Calculated properties

Br<sub>2</sub>ClSi in No. 12, pressure: 1 GPa; BEEF-vdW; calculated smallest direct gap: 4.243 eV
Br<sub>6</sub>GeSbTl in No. 149; revTPSS; mean atomic volume: 36.1 Å³/atom
AlAs<sub>4</sub>In<sub>4</sub>Sb in No. 160, [1-100]–[11-20] shear strain: +1.5%; GW (G₀W₀@r2SCAN) (remark: doubtful: the result may have an error that comes from the set-up or the analysis); calculated energy band gap: 0.53 eV
N<sub>2</sub>OTiZr in No. 42; MACE-MPA-0 (machine-learned potential); energy of mixing ΔE<sub>mix</sub> (reference states: Zr<sub>2</sub>N<sub>2</sub>O and Ti<sub>2</sub>N<sub>2</sub>O, both in space group I4/mmm): 28.67 meV per atom
Al<sub>2</sub>CS in No. 115; PET-OMAD-S+D3(BJ) (machine-learned potential); polycrystalline shear modulus in the Voigt-Reuss-Hill approximation: 63.62 GPa; isotropic Young's modulus in the Voigt–Reuss–Hill (VRH) scheme: 162.4 GPa; elastic constant C<sub>11</sub>: 244.7 GPa; elastic constant C<sub>12</sub>: 29.56 GPa; elastic constant C<sub>13</sub>: 88.30 GPa; elastic constant C<sub>33</sub>: 186.4 GPa
Ni5ZnAl2 in Cmmm; DFT-HSE06; calculated energy band gap: 0.00 eV
Co4Pt in I4/m; optB88-vdW; magnetization M: 1.38 Bohr magnetons per atom
MoV<sub>5</sub> in No. 164, under biaxial strain of +1.2% in the (0001) plane; DFT-r2SCAN; (0001) out-of-plane strain: -1.998 %
AlGaSSeTe in No. 1; DFT-r2SCAN; harmonic average of the effective mass of holes over crystal directions: 0.543 m₀; highest zone-center phonon frequency of the computed cell: 469.4 cm^-1; energy of mixing ΔE<sub>mix</sub> (reference states: GaAlSSe<sub>2</sub> and GaAlSTe<sub>2</sub>, both in space group Cc): 10.09 meV per atom
AgBr<sub>4</sub>CoCu in No. 82; DFT-HSE06 (remark: without LO-TO splitting); highest phonon wavenumber at q = 0 (without LO–TO splitting): 232 cm^-1
AlBGa<sub>3</sub>P<sub>5</sub> in No. 160; DFT-PBEsol; K<sub>0</sub>: 93 GPa
Pt<sub>3</sub>Ru<sub>5</sub> in No. 38; DFT-PBEsol; electronic density of states near the Fermi level (within about 0.2 eV): 1.279 states/eV per atom; polycrystalline shear modulus in the Voigt-Reuss-Hill approximation: 129.9 GPa; isotropic Young's modulus in the Voigt–Reuss–Hill (VRH) scheme: 343.8 GPa; Poisson's ratio ν<sub>H</sub> in the Hill approximation: 0.324; isotropic aggregate V<sub>P</sub>: 5.540 km s⁻¹; aggregate shear-wave velocity V<sub>S</sub>: 2.830 km s⁻¹
ScTi2Nb3Mo3Ga3 in Cmm2; MS-PBEl; calculated energy band gap: 0.00 eV
CuRuY in No. 74, under biaxial strain of +2% in the (001) plane; DFT-r2SCAN; lowest zone-center optical phonon frequency (negative if imaginary): 110.2 cm^-1
Bi<sub>3</sub>S<sub>3</sub>Te<sub>2</sub> in No. 139; r2SCAN+D3(BJ); formation energy per atom: -0.10 eV/atom
Te<sub>4</sub>V<sub>3</sub> in No. 176; r2SCAN+SOC; electronic density of states near the Fermi level (within about 0.4 eV): 0.615 states/eV per atom
Ag<sub>2</sub>AsO<sub>8</sub>PSr<sub>2</sub> in No. 38, uniaxial ε_[010] = +2%, ε<sub>⊥</sub> = 0; DFT-PBEsol (remark: without LO-TO splitting); highest phonon wavenumber at q = 0 (without LO–TO splitting): 973 cm^-1
SrCa2LaRh in P4/mmm; r2SCAN+rVV10; mean atomic volume: 36.5 Å³/atom
Hg<sub>5</sub>MgS<sub>4</sub>Te<sub>2</sub> in No. 156; DFT-r2SCAN; mean atomic volume: 28.4 Å³/atom
LuMo<sub>5</sub> in No. 123, uniaxial strain ∥ [100]: +0.5%; DFT-HSE06; lowest zone-center optical phonon frequency (negative if imaginary): 59.15 cm^-1
GaInO<sub>8</sub>P<sub>2</sub> in No. 5; DFT (LDA); formation energy per atom: -2.34 eV/atom
CaAu4Sb2 in R-3m; PET-OMAD-S (machine-learned potential); elastic constant C<sub>44</sub>: 0.47 GPa; Poisson's ratio ν<sub>H</sub> in the Hill approximation: 0.456
Al<sub>2</sub>SeSn in No. 122, under biaxial strain of +3% in the (110) plane; DFT-r2SCAN; mean atomic volume: 28.1 Å³/atom
Mo6IrAl in Pm-3; DFT-PBEsol (remark: doubtful); electronic density of states near the Fermi level (within about 0.2 eV): 1.042 states/eV per atom